DFT results

At the GGA-PBEsol level, a phosphorus-for-selenium substitution in Ba₄BiSe₂ (#141) (sublattice concentration 1/8) shows a density of states within about 0.4 eV of the Fermi level of 0.620 states/eV per atom.
At the TM level, a hafnium-for-tantalum substitution in TaMnPt₂ (#123) (sublattice concentration 1/8) (remark: doubtful: it includes the strain energy of another functional's geometry) shows a substitution energy of -1.04 eV.